First-principles data

Si-O bond breaking by H2O, with assistance from NH3, in the water-solvated Si(OSiH3)(OH)2-OSiH3 cluster model of SiO2, 3 further explicit waters, etchant at 1 mol/L, associative path by ωB97M-V/SMD//B3LYP-D4 (remark: this method missed its lab check) => gas-phase electronic component of the free-energy barrier at 25 °C -11.8 kJ/mol, continuum solvation correction ΔΔG_solv to the free-energy barrier at 25 °C -4.5 kJ/mol, vibrational zero-point term in the activation Gibbs energy at T = 25 °C 18.8 kJ/mol, thermal enthalpy term in the activation free energy at 25 °C -6.8 kJ/mol, entropic contribution (−TΔS‡) to the Gibbs free energy of activation at 25 °C 71.9 kJ/mol
aqueous cleavage of the B-O bond of [B(OH)F2-OSiH3]⁻ (a cluster model of borosilicate glass) by H3PO4, 3 further explicit waters, etchant at 1 mol/L, dissociative path by ωB97M-V/SMD//B3LYP-D4 (remark: this method missed its lab check; rough, as its top isn't a saddle) => gas-phase electronic component of the free-energy barrier at 25 °C -141.5 kJ/mol, continuum solvation correction ΔΔG_solv to the free-energy barrier at 25 °C 145.7 kJ/mol, vibrational zero-point term in the activation Gibbs energy at T = 25 °C 4.2 kJ/mol, thermal enthalpy term in the activation free energy at 25 °C 0.5 kJ/mol, entropic contribution (−TΔS‡) to the Gibbs free energy of activation at 25 °C 51.7 kJ/mol
Al-As hydrolysis step in acidic wet etching of AlAs (modeled by the AlCl2(H2O)-AsH2 cluster) with aqueous H3O⁺, 3 further explicit waters, etchant at 1 mol/L, hydrolysis by ωB97M-V/SMD//B3LYP-D4 (remark: this method missed its lab check; the metal has fewer neighbors than in many solids, so may react far more easily than its film; the metal may hold too few waters; ωB97M-V's barriers on metals are below measured ones) => gas-phase electronic component of the free-energy barrier at 25 °C -29.9 kJ/mol, continuum solvation correction ΔΔG_solv to the free-energy barrier at 25 °C 17.5 kJ/mol, vibrational zero-point term in the activation Gibbs energy at T = 25 °C -0.8 kJ/mol, thermal enthalpy term in the activation free energy at 25 °C -4.5 kJ/mol, entropic contribution (−TΔS‡) to the Gibbs free energy of activation at 25 °C 63.0 kJ/mol
the aqueous cleavage of the Si-C bond of Si(OH)3-CH=CH2 (a cluster model of a low-k film, as made or after a plasma) by OH⁻, 3 further explicit waters, etchant at 1 mol/L, associative path by ωB97M-V/SMD//B3LYP-D4 (remark: this method missed its lab check; B3LYP-D4 and ωB97M-V disagree, so the saddle may be misplaced) => gas-phase electronic component of the free-energy barrier at 25 °C 65.0 kJ/mol, continuum solvation correction ΔΔG_solv to the free-energy barrier at 25 °C 42.4 kJ/mol, vibrational zero-point term in the activation Gibbs energy at T = 25 °C -3.1 kJ/mol, thermal enthalpy term in the activation free energy at 25 °C -1.8 kJ/mol, entropic contribution (−TΔS‡) to the Gibbs free energy of activation at 25 °C 4.2 kJ/mol